Computed values

Calculations on CuKSe in P63/mmc, #194 with r2SCAN yield a density of 4.18 g/cm³, an energy above competing phases of 13 meV/atom and a cohesive energy of 3.23 eV/atom.